Calculations on monoclinic Au2 Cd1 S1 Se1 Sn1 Te2 [Cm, monoclinic] with HSE06 yield a computed min. direct gap of 0.588 eV.
With TASK, we obtain for cubic Pb1 Pd1 Ti1 [F-43m, cubic] a hole effective mass (harmonic mean over directions) of 0.705 mₑ.
Calculations on α-B6O (at 6 GPa) with PBEsol yield a wavenumber of the lowest-lying optical phonon at the Brillouin zone centre (negative if imaginary) of 375.7 cm⁻¹, a lattice thermal conductivity at 300 K, averaged over x, y and z of 265.2 W/(m·K), a κ_lat ⊥ c at 300 K of 291.2 W/(m·K), a κph ∥ c at 300 K of 213.2 W/(m·K) and an orientation-averaged phonon thermal conductivity at 300 K for isotopically pure material of 305.1 W/(m·K).
Calculations on orthorhombic Bi1 K1 Li2 [Pmmn, orthorhombic] with optB88-vdW yield an average volume per atom of 29.6 Å³ per atom.
With HSE06, we obtain for rhombohedral Al2 Ge1 O6 Zn1 [R3, rhombohedral] a computed min. direct gap of 5.601 eV.
With optB88-vdW, we obtain for rhombohedral Sr4 Te3 [R-3m, rhombohedral] (at 2 GPa) an average volume per atom of 38.1 Å³ per atom.
With r2SCAN, we obtain for monoclinic Al1 As2 Bi1 Ga3 P1 [Pm, monoclinic] an average distance from As to its 4 nearest neighbors of 2.473 Å and an average distance from Bi to its 4 nearest neighbors of 2.668 Å.
Calculations on cubic Ga1 Si1 Ti6 [Pm-3, cubic] with LDA yield a DOS near EF (about ±0.2 eV) of 1.347 states/eV per atom.